cobalt tin sulfide Co₄SnS₈ [F4̄3m] | DFT-r2SCAN | formation energy: -0.46 eV/atom
mercury zinc sulfide Hg₂ZnS₃ [Cmc2₁], (010) facet | r²SCAN+rVV10 | surface energy: 0.42 J/m2